Computed values

DFT-r2SCAN run on SrLaY2Ru (P4/mmm) finished: ΔHf = -0.14 eV per atom
r²SCAN+rVV10 run on C14H22O4 (P21) finished: ΔHf = -0.27 eV per atom
r²SCAN+rVV10 run on B3N3H3F3 (R-3c) finished: ΔHf = -1.62 eV per atom
r²SCAN+U run on TlWF6 (P-1) finished: ΔHf = -2.65 eV per atom
r²SCAN+rVV10 run on CsBiMnSe3 (Cmcm) finished: ΔHf = -0.93 eV per atom
r²SCAN+rVV10 run on NaNpBr5 (C2/c) finished: ΔHf = -1.62 eV per atom
DFT-r2SCAN run on SmYO2S (P3m1) finished: ΔHf = -3.48 eV per atom
DFT-r2SCAN run on TiTa3Co2 (Fmm2) finished: ΔHf = -0.17 eV per atom
DFT-r2SCAN run on Mn3Zn2N (P4132) finished: ΔHf = -0.29 eV per atom
DFT-r2SCAN run on CoPtSi (F-43m) finished: ΔHf = -0.49 eV per atom
DFT-r2SCAN run on Zr3Pt12Al (P4/mmm) finished: ΔHf = -1.02 eV per atom
DFT-r2SCAN run on PdAgAuBi (F-43m) finished: ΔHf = -0.07 eV per atom
DFT-r2SCAN run on Rb2KPu3O12 (R-3m) finished: ΔHf = -2.38 eV per atom
r²SCAN+rVV10 run on Ga4Te3 (Pnnm) finished: ΔHf = -0.27 eV per atom
r²SCAN+U+rVV10 run on RbHgMnBr5 (C2/c) finished: ΔHf = -1.14 eV per atom
r²SCAN+rVV10 run on Sr2NiP (R3m) finished: ΔHf = -0.75 eV per atom
DFT-r2SCAN run on Ni2Ta9Se6 (P-62m) finished: ΔHf = -0.59 eV per atom
DFT-r2SCAN run on YZnGe (P63/mmc) finished: ΔHf = -0.78 eV per atom
r²SCAN+rVV10 run on KAgYCl6 (C2) finished: ΔHf = -1.89 eV per atom
r²SCAN+rVV10 run on Cs3Sc3SnS8 (R-3m) finished: ΔHf = -1.73 eV per atom
DFT-r2SCAN run on KTi6S8 (P-3) finished: ΔHf = -1.68 eV per atom
DFT-r2SCAN run on stage-1 rubidium graphite finished: ΔHf = -0.06 eV per atom [measured: formation enthalpy -11.6 kcal/mol (298 K)]
r²SCAN+rVV10 run on Pb2AsI (R-3m) finished: ΔHf = -0.37 eV per atom
DFT-r2SCAN run on Pa2ZnAl3 (P63/mmc) finished: ΔHf = -0.30 eV per atom